Computed values

The (0001) surface of CoNi2 [P-3m1] (12.0 Å film) was studied in r2SCAN meta-GGA, where its total magnetic moment per atom equals 1.12 μB per atom.